Simulation summary

## monoclinic Cd$_2$ZnSeSTe (No. 5)
Stillinger-Weber (force field) results
volume: 26.9 Å³/atom